{"formula": "zinc nickel oxide (ZnNi4O8)", "sg": "R-3m", "xc": "r2SCAN+U", "ab-plane hole mass [m₀]": 1.1, "hole eff. mass (c direction) [m₀]": 1.1}